## clean Si(100)-p(2×2) with buckled dimers, surface Si atom (bonded to 3 Si, and to Mo of the adsorbate; 0.1 Å below the adsorbate-free surface's top heavy atom) beside reacted Mo(CO)6 (split into C5MoO5 (on Si) and CO (on Si)), 0.85 nm⁻² coverage
r2SCAN+rVV10 results
remark: other products may be lower
shortest bond length Si-Si: 2.38 Å
longest bond length Si-Si: 2.44 Å
bond length Si-Mo (to the adsorbate): 2.64 Å